First-principles data

We ran LDA on IrPdSi<sub>2</sub> (space group P2<sub>1</sub>/m, monoclinic) (remark: doubtful: it includes the strain energy of another functional's geometry) and found that its energy of formation is -0.70 eV per atom.